## Mg2GeO4 (space group P-3m1)
r²SCAN results
theoretical band gap: 4.30 eV
lab value: Mg2GeO4 (spinel, Fd-3m): optical gap = 5.1 eV (film, spectroscopic ellipsometry)

## RbGe3As3 (space group Pnma, orthorhombic)
DD-r²SCANH with spin-orbit coupling results
theoretical band gap: 1.36 eV